First-principles data

We ran DFT-r2SCAN on K2VS2F (space group P-3m1, trigonal) (remark: the magnetic order is undecided) and found that its net magnetic moment is 0.33 μB/atom.
We ran DFT-r2SCAN on SmIr3B2 (space group P6/mmm, hexagonal) and found that its bulk modulus is 258 GPa.
When AlGeSe (space group R-3m) is calculated with vdW-DF-cx, the density is 4.08 g/cm³ and the energy above competing phases is 10 meV/atom.
We ran DFT-r2SCAN on (NH4)2NaAlF6 (space group Fm-3m, cubic) and found that its bulk modulus is 46 GPa.